HSE06-D3(BJ)//r2SCAN+rVV10 predicts that the reaction O-H* + SiH3(NSi2H6) → O-SiH3* + disilazane on amorphous SiO2 with 4.1 OH per nm² (1.45 nm² cell) (remark: not checked against measurements; one patch of a glass that a learned potential made; the slab has a lower form) has an energy change of reaction from isolated reactants to adsorbed products of -1.13 eV, an energy of the separated products relative to the separated reactants of -0.46 eV and an E_des of the gaseous product of 0.67 eV.
optB88-vdW//rev-vdW-DF2 predicts that cleavage of iodine from surface-bound SiClI2, with SiClI and I both staying adsorbed, on tetragonal WSi2(112) terminated by silicon (remark: not checked against measurements) has a Δ_rE for separately adsorbed species of -0.45 eV.
HSE06-D3(BJ)//r2SCAN+rVV10 predicts that the ligand transfer F* + BCl3 → Cl* + BFCl2, which hands Cl to a top Al atom (originally bonded to 3 O and 3 F) on fluorinated α-Al2O3(0001), with 15.3 F per nm² (1.37 nm² cell) (remark: not checked against measurements; a surface atom is also pulled from its site) has a reaction energy with products still adsorbed, relative to the separated reactants of 1.72 eV.
rev-vdW-DF2 gives the reaction CHNCH* → CHNC* + H* on Ir(111) (remark: not checked against measurements) a Δ_rE for separately adsorbed species of 0.07 eV.
optB88-vdW//rev-vdW-DF2 gives the reaction Al(C2H5)2(acac)* → Al(C2H5)(acac)* + C2H5* on Al/Rh-terminated RhAl(110) (acac: acetylacetonate) (remark: this method puts whole depositions too far uphill) a Δ_rE for separately adsorbed species of -0.30 eV.
rev-vdW-DF2 gives the step in which adsorbed CH2C(C)CH and adsorbed O react to give adsorbed CHC(C)CH and adsorbed OH on Mo(111) (remark: not checked against measurements) a Δ_rE for separately adsorbed species of 0.44 eV.
rev-vdW-DF2 on r2SCAN+rVV10 geometries gives the reaction Si-C + H2 → Si-H + H-C of one molecule with one Si-C bond in hydrogen-free silicon oxycarbide glass with 9 atomic percent carbon (simulated as Si42C10O64) (lowest obtained in a survey of bonds of the same type) (remark: the same calculation in r2SCAN+rVV10 missed its lab check on reaction energies; the glass is a bond-switching model) an overall reaction energy from the free gas molecule and guest-free glass to the product (negative if downhill) of -1.04 eV.
r2SCAN+rVV10//rev-vdW-DF2 predicts that the loss of one H atom from adsorbed CHOH to the Ru(10-15) surface, leaving HCO* and H* (remark: not checked against measurements) has a Δ_rE for separately adsorbed species of -1.01 eV.
r2SCAN+rVV10 predicts that the reaction OH* + MeSO3H → O3SMe* + H2O (surface group's replacement) on hydroxylated (0001) slab of hexagonal La2O3 bearing 10.0 OH per square nanometer of surface (1.20 nm² simulation cell) (remark: not checked against measurements; the product isn't quite the equation's) has an overall reaction energy, from separated reactants to separated products of -1.67 eV, an energy change from separated reactants to products still adsorbed on the surface of -1.89 eV and a desorption energy of the gas-phase product of 0.22 eV.
rev-vdW-DF2 predicts that the surface reaction COH(ads) → OH(ads) + C(ads) on Ru/Si-terminated, CsCl-structured RuSi(110) (remark: not checked against measurements) has a Δ_rE for separately adsorbed species of -0.23 eV.
RPBE//rev-vdW-DF2 gives the reaction Al(C2H5)(Cp)* → Al(C2H5)* + (Cp)* on Al/Ni-terminated NiAl(110) (remark: this method puts whole depositions too far uphill) a Δ_rE for separately adsorbed species of 0.07 eV.
rev-vdW-DF2 predicts that the reaction SiF* + H* → HF* + Si* on Si-terminated C54-TiSi2(111) (remark: not checked against measurements; the surface itself rearranges) has a Δ_rE for separately adsorbed species of 1.30 eV.
rev-vdW-DF2 on r2SCAN+rVV10 geometries gives the reaction Ga-O + HF → Ga-F + H-O of one molecule with one Ga-O bond in a-InGaZnO4 (Ga–O scission at a site chosen as representative, 1.84 Å bond, target Ga bound to 4 O, leaving-group O shared by 2 Ga and 2 In at 104°, 121° and 135° to the cleaved bond) (remark: the same calculation in r2SCAN+rVV10 missed its lab check on reaction energies; a learned potential made the glass; other bonds change too; the search is unsure in glasses with a metal; the molecule falls apart with no barrier; the attacked bond doesn't fully break) an overall reaction energy from the free gas molecule and guest-free glass to the product (negative if downhill) of -0.02 eV.
r2SCAN+rVV10 predicts that the reaction [C3H9O3Si]* + HfCl4 → Cl* + [C3H9O3Si]HfCl3* at a full inhibitor layer of trimethoxy(phenyl)silane (bound by SiPh(OMe)3 → SiC9H13O3* + ½ H2; 1.3 per nm²) on bare W(110) surface (1.48 nm² periodic slab model) (remark: not checked against measurements) has an energy change of reaction from isolated reactants to adsorbed products of -1.84 eV.
r2SCAN on r2SCAN+rVV10 geometries predicts that the reaction Ta-N + H2O → Ta-OH + H-N of one molecule with one Ta-N bond in a-Ta3N5 (one representative bond of length 2.09 Å between the attacked Ta (bound to 5 N) and the departing N (bound to 4 Ta, at 97°, 99° and 148° to the bond)) (remark: the same calculation in r2SCAN+rVV10 missed its lab check on reaction energies; a learned potential made the glass; other bonds change too; the search is unsure in glasses with a metal; the attacked bond doesn't fully break) has an overall reaction energy from the free gas molecule and guest-free glass to the product (negative if downhill) of 0.35 eV.
rev-vdW-DF2 gives *TiBr4 + *H → *TiBr3 + *HBr over Si-terminated TiSi(210) (cell axes b < c < a) (remark: this method puts whole depositions too far uphill) a Δ_rE for separately adsorbed species of 1.03 eV.
r2SCAN+rVV10//rev-vdW-DF2 gives CH3OH(ads) → CH2OH(ads) + H(ads) on Rh(111) at a CO precoverage of 6.0 nm⁻² (periodic surface cell of 1.01 square nanometres) (remark: not checked against measurements; the slab's lower magnetic state isn't used) a Δ_rE for separately adsorbed species of -0.02 eV.
rev-vdW-DF2//r2SCAN+rVV10 predicts that the reaction NH2* + Si(OH)(OtBu)3 → C12H27O4Si* + NH3 (Si(OH)(OtBu)3 = tris(tert-butoxy)(hydroxy)silane) on amorphous Si3N4 film surface with NH2 and NH site densities of 4.3 and 4.3 nm⁻², respectively (1.16 nm² periodic slab model) (remark: not checked against measurements; its edge-sharing tetrahedra may be unusually reactive; one patch of a glass that a learned potential made; the gaseous product is hardly bound there; the slab has a lower form) has an energy change of reaction from isolated reactants to adsorbed products of -1.31 eV.
rev-vdW-DF2 on r2SCAN+rVV10 geometries predicts that the reaction La-O + H2O → La-OH + H-O of one molecule with one La-O bond in amorphous LaAlO3 (lowest found in a search over such bonds) (remark: the same calculation in r2SCAN+rVV10 missed its lab check on reaction energies; a learned potential made the glass; the search is unsure in glasses with a metal; the attacked bond doesn't fully break) has an overall reaction energy from the free gas molecule and guest-free glass to the product (negative if downhill) of -1.50 eV.
r2SCAN+rVV10 gives the reaction CH3* + H* → CH4(g) (recombinative desorption) at a threefold atom at the trench's edge and the dimer atom that it bears (Ga-CH3 and As-H) on otherwise adsorbate-free β2(2×4) GaAs(001) (2.55 nm² simulation cell) (remark: not checked against measurements; the surface rearranged as it relaxed) an E_rxn to fully separated products of 0.03 eV, an E_rxn, adsorbed final state, no desorption of -0.18 eV and a desorption energy of the gas-phase product of 0.21 eV.
RPBE//rev-vdW-DF2 predicts that the cyclo[C(CH2CH3)CH2CH2CH2CH2](a) → cyclo[C(CH2CH3)CH2CH2CH2CH](a) + H(a) step on a RuAl(100) slab with Al termination (remark: not checked against measurements) has a Δ_rE for separately adsorbed species of 0.29 eV.
optB88-vdW//rev-vdW-DF2 gives the reaction Co(CO)(NO)* → Co(NO)* + CO* on Si-terminated CoSi2(111) (remark: this method puts whole depositions too far uphill) a Δ_rE for separately adsorbed species of -0.56 eV.
r2SCAN on r2SCAN+rVV10 geometries predicts that the reaction Al-O + H2O → Al-OH + H-O of one molecule with one Al-O bond in a-HfAl2O5 (average of 3 typical bonds) (remark: the same calculation in r2SCAN+rVV10 missed its lab check on reaction energies; a learned potential made the glass; the search is unsure in glasses with a metal; many such bonds gave no path; at some sites the attacked bond doesn't fully break; at some sites it includes a lasting rearrangement of the glass) has an overall reaction energy from the free gas molecule and guest-free glass to the product (negative if downhill) of 0.66 eV.
optB88-vdW//rev-vdW-DF2 predicts that dissociation of adsorbed CH3CH into CH2CH* and H* on Al-terminated Al3Ta(110) (remark: not checked against measurements) has a Δ_rE for separately adsorbed species of 0.74 eV.